## CaCuIn5 (P4/mmm)
r2SCAN meta-GGA results
bulk elastic modulus: 52 GPa

## cobaltic fluoride (C2/c)
r2SCAN+U results
elastic stiffness constant C46: -36.5 GPa

## Hf2ON2 (P1)
HSE06 hybrid DFT results
calculated energy band gap: 3.11 eV

## K2US3 (C2/m)
HSE06 hybrid DFT results
calculated energy band gap: 2.47 eV

## SiBiP (Pc)
r2SCAN+rVV10 results
interband part of Im ε(ω) at a photon energy of 0.5 eV: 1.6
interband part of Im ε(ω) at a photon energy of 0.75 eV: 0.99
interband part of Im ε(ω) at a photon energy of 1 eV: 1.3
interband part of Im ε(ω) at a photon energy of 1.25 eV: 1.2
interband part of Im ε(ω) at a photon energy of 1.5 eV: 1.8
interband part of Im ε(ω) at a photon energy of 2 eV: 4.3

## Cu2AsSe2S (Cmc21)
r2SCAN meta-GGA results
elastic stiffness constant C44: 6.5 GPa
elastic stiffness constant C55: 20.7 GPa
elastic stiffness constant C66: 7.0 GPa

## NaNi4(CO3)3(OH)3·3H2O (P63)
r2SCAN+U+rVV10 shifted to the HSE06 gap results
photon energy at which the direct absorption coefficient reaches 1 μm⁻¹: 5.39 eV
calculated absorption edge offset above E_g: 0.00 eV
photon energy at which the direct absorption coefficient reaches 10 μm⁻¹: 5.76 eV
direct absorption coefficient at 589 nm: 0.00 per μm
ideal solar conversion efficiency of a 0.5 micron thick PV cell without phonon-assisted absorption: 0.0 %

## HfNi9Sn2 (P4/mmm)
r2SCAN meta-GGA results
Fermi-level density of states: 0.34 per eV per atom